Computed values

[rSCAN] orthorhombic In4NP2As (#25): N(E) within ~0.4 eV of E_F = 0.032 states/eV per atom